We ran r²SCAN+rVV10 on a surface O atom (bonded to 5 La; 3.3 Å below the adsorbate-free surface's top heavy atom) beside the adsorbed product of the step O-Zr(NEtMe)3* + H2O → O-Zr(NEtMe)2(OH)* + HNEtMe (earlier: Zr(NEtMe)4 binds at O-H and loses NEtMe as HNEtMe) on hydroxylated hexagonal La2O3(0001), with 10.0 OH per nm² (coverage 0.83 per nm²) (remark: one of several forms of this termination; the surface is metastable, as it has a lower form; the product may have lower forms) and found that its shortest O–La bond is 2.42 Å and its longest O–La bond is 2.93 Å.